DFT results

With r2SCAN+D3(BJ), we obtain for HfZr2Se6 (P-31c, #163) (-1% biaxial strain in the (0001) plane) an average electron effective mass of 0.46 m₀.